First-principles data

Q: What does r2SCAN+rVV10 give for a neutral Mo-on-Se antisite defect (Mo_Se) (site 2 of 2) in MoS4Se2Te2W3 in #156 (36-atom cell)?
A: The mean outward shift of the defect site's first shell of neighbours is -0.150 Å and the largest shift of a host atom is 0.150 Å.

Q: What does r²SCAN give for a neutral Sc-on-Zr antisite defect (Sc_Zr) in Ga2Pd4ScZr in #187 (32-atom cell)?
A: The mean outward shift of the defect site's first shell of neighbours is 0.008 Å and the largest shift of a host atom is 0.015 Å.

Task: estimate the r²SCAN result for a neutral Te vacancy defect (Vac_Te) in TeTi2 in #139 (27-atom cell).
Answer: mean outward shift of the defect site's first shell of neighbours 0.012 Å and largest shift of a host atom 0.103 Å

Task: estimate the r²SCAN result for a neutral Si vacancy defect (Vac_Si) in AlLuSi in #63 (36-atom cell).
Answer: mean outward shift of the defect site's first shell of neighbours -0.020 Å and largest shift of a host atom 0.057 Å